## AlB2-type ZrB2, Mg-for-Zr substitution, site fraction 1/8
hybrid DFT (HSE06) results
substitution energy E_sub: 3.4 eV

## Ag7Al (Pmmm), Au-for-Ag substitution (site 3 of 4), site fraction 1/28
PET-OMAD-S (machine-learned potential) results
substitution energy E_sub: -0.1 eV

## Pt2Al3 (P-3m1), W substituting for Al (11-fold site), 1 in 27
r2SCAN+rVV10 results
remark: doubtful: it includes the strain energy of another functional's geometry
substitution energy E_sub: 3.6 eV

## GeBi4Te7 (P-3m1), Ir-for-Bi substitution (site 2 of 2), site fraction 1/12
r2SCAN+rVV10 results
substitution energy E_sub: 1.0 eV

## Hf3TaN4 (Pmm2), Ti-for-Hf substitution (site 2 of 3), site fraction 1/12
PET-OMat-S (machine-learned potential) results
substitution energy E_sub: 0.2 eV

## Zn3Ta2O8 (C2/c), Hg-for-Zn substitution (site 2 of 2), site fraction 1/6
DFT-PBEsol results
substitution energy E_sub: 2.8 eV

## TaIr3Al2 (P4/mmm), In-for-Al substitution, site fraction 1/8
DFT (LDA) results
remark: doubtful: it includes the strain energy of another functional's geometry
substitution energy E_sub: 2.7 eV

## MgAg2SnTe4 (I-4), Ga-for-Sn substitution, site fraction 1/5
SCAN+rVV10 results
remark: doubtful: it includes the strain energy of another functional's geometry
substitution energy E_sub: -0.1 eV

## In3AlSb4 (I-42m), Hg-for-In substitution (site 2 of 2), site fraction 1/12
r2SCAN+D3(BJ)-ATM results
substitution energy E_sub: 1.0 eV

## V2Pd3 (I4/mmm), Co-for-Pd substitution (next to 4 Pd and 8 V), site fraction 1/15
DFT-PBEsol results
substitution energy E_sub: 0.3 eV

## Sr2Zn4InAl3 (C222), Li-for-Zn substitution (site 2 of 3), site fraction 1/12
DFT (r2SCAN) results
remark: doubtful
substitution energy E_sub: 0.4 eV

## TiNbAl2 (I-4m2), Ga substituting for Al (site 1 of 2), 1 in 18
DFT (r2SCAN) results
substitution energy E_sub: -0.1 eV

## HfAu2Al (Fm-3m), Zn-for-Au substitution, site fraction 1/16
r2SCAN+SOC results
remark: doubtful
substitution energy E_sub: 0.9 eV

## LuCo2Ge2 (I4/mmm), Ga substituting for Ge, 1 in 10
hybrid DFT (HSE06) results
substitution energy E_sub: 0.4 eV

## In4Ga3As6Sb (Cm), Se-for-As substitution (site 2 of 6), site fraction 1/18
hybrid DFT (HSE06) results
remark: doubtful: it includes the strain energy of another functional's geometry
substitution energy E_sub: 0.2 eV

## CoPt7 (Fm-3m), Cu-for-Co substitution, site fraction 1/4
PET-OMat-S (machine-learned potential) results
substitution energy E_sub: -0.4 eV